Simulation summary

When interstitial H in a stack of amorphous HfO2 between TaN(001) electrodes with 4.8 extra O per nm² (distance 9.6 Å to the electrode's outermost atomic plane, interface 1, in the a-HfO2 layer, 8.0×10¹³ cm⁻²) is calculated with HSE (remark: one site in one model; includes a wider rearrangement of the stack; only one void was searched; not checked against measurements), the defect formation energy at the electrode Fermi level, referenced to H2 molecules is -0.10 eV.
When the V_O–C_O complex in HZO (Pc, No. 7) (ordered phase of the alloy, minimum-energy defect configuration at each q) is calculated with r²SCAN (remark: not checked against measurements), the lowest eigenvalue of the elastic dipole tensor in charge state 0 (positive for lattice expansion) is -5.2 eV, the intermediate eigenvalue of the elastic dipole tensor in charge state 0 (positive for lattice expansion) is 8.6 eV and the elastic dipole tensor, max. principal value (q = 0, > 0 for expansion) is 14.4 eV.
When the reaction [C6H17N2Si]* + HfCl4 → Cl* + [C6H17N2Si]HfCl3* at a full inhibitor layer of bis(dimethylamino)dimethylsilane (bound by SiMe2(NMe2)2 → SiC6H17N2* + ½ H2; 1.9 per nm²) on Ru (0001), bare (1.57 nm² supercell, gas pressure 10 Pa) is calculated with transition-state theory on rev-vdW-DF2//r²SCAN+rVV10 (remark: not checked against measurements; from a constrained structure, not a true saddle; the constraint may raise the top; the product can fall back, so it assumes a further step that takes 1 s; with estimated vibrations), the log10(net TOF / s⁻¹) at 150 °C, without competing reactions is -7.0, the log10(net TOF / s⁻¹) at 250 °C, without competing reactions is -8.1 and the log10(net TOF / s⁻¹) at 350 °C, without competing reactions is -8.9.
We ran GGA-PBEsol on a cluster of 6 Mo atoms on a WS2 monolayer (putative global minimum, unreacted with the surface) (remark: the same calculation in r2SCAN+rVV10 missed its lab check) and found that its cluster binding energy per atom vs. separated adatoms on the surface (positive = bound) is 3.03 eV, its excess energy per atom relative to the bulk metal is 2.58 eV, its Eb = (E_slab + n E_atom − E_cluster/slab)/n is 4.54 eV, its E_frag (4 + 2 atoms, fragments adsorbed) is 5.37 eV and its E_frag (3 + 3 atoms, fragments adsorbed) is 6.24 eV.
When wurtzite Al0.75Sc0.25N:Mg (6.25% of cation sites) with compensating N vacancies (2.08% of N sites) (stress-free, Al33Sc12Mg3N47 SQS supercell, one configuration, monodomain) is calculated with r²SCAN (remark: the same calculation in r2SCAN+rVV10 missed its lab check), the piezoelectric charge constant d33 is 17.2 pm/V, the piezoelectric charge constant d31 is -6.2 pm/V, the piezoelectric charge constant d15 is -2.6 pm/V and the effective piezoelectric coefficient d33,f of a clamped film along c is 10.60 pm/V.
When MoO2Br2 adsorbed on amorphous Al2O3 with 7.2 OH per nm² (1.11 nm² cell) is calculated with ωB97M-V//r²SCAN+rVV10 (remark: not checked against measurements; includes a surface proton's move; one patch of a glass that a learned potential made; the slab has a lower form), the E_ads of the molecule (negative = bound) is -1.80 eV.
When the gas-phase ion-pair formation e⁻ + GeCl3(OPh) → GeCl3⁻ + OPh⁺ + e⁻ is calculated with B2GP-PLYP-D3(BJ)//ωB97X-D3(BJ) (remark: not checked against measurements), the thermochemical threshold Eth(0 K) is 7.70 eV.
We ran harmonic transition-state theory on rev-vdW-DF2 on the reaction hfac* → CF3C(O)CC(CF3)O* + H* on Al-terminated θ-CuAl2(001) (hfac: hexafluoroacetylacetonate) (remark: this method missed its lab check on barriers; the saddle has no imaginary mode on a rigid slab; the surface itself rearranges; a much lower path may exist) and found that its log10(k_rev/s⁻¹) at 300 °C, per site at unit coverages is 2.2.
When cyclo[CCCH2CHCHCHCHCH]* + * → cyclo[CCCH2CHCHCCHCH]* + H* on IrAl(110) (Al/Ir-terminated) is calculated with r²SCAN+rVV10//rev-vdW-DF2 (remark: not checked against measurements), the reaction energy with each species adsorbed separately is 0.18 eV.
When the reaction H* → H(g) (desorption of a radical) at a surface Si atom on H-covered 4H-SiC(0001) (0.98 nm² cell) is calculated with r²SCAN+rVV10, the length of the Si-H bond before it breaks is 1.49 Å.
When interstitial oxygen in amorphous indium gallium oxide (In:Ga = 1:5) (charge -1, with O bonded to Ga at 1.86 Å, Ga at 1.93 Å) is calculated with r²SCAN (remark: a learned potential made the glass), the net Bader charge of that oxygen atom is -0.92 e.
We ran r²SCAN on a Ga atom (bonded to 4 O; 3.69 Å from the defect) at an O vacancy holding one H (charge +1; as H on metal; the missing O was bonded to 3 Ga; nearest metals Ga at 1.8 Å, Ga at 2.0 Å, Ga at 2.3 Å, Ga at 3.3 Å and Zn at 3.4 Å) in amorphous Ga-Zn oxide (Ga:Zn = 2:1) (remark: not checked against measurements; a learned potential made the glass; without the cell's charged background, about 0.2 eV higher per unit of positive charge; with the core hole its sign may differ) and found that its initial-state Ga 1s core-level shift (CLS) from the mean Ga binding energy in the defect-free film is -0.16 eV and its Ga 1s binding energy shift in the initial-state approximation, relative to the same atom without the defect is 0.11 eV.